At the DFT-HSE06 level, the (100) surface of YHOSe (P21/m) (20.6 Å film) shows a calculated smallest direct gap of 3.635 eV.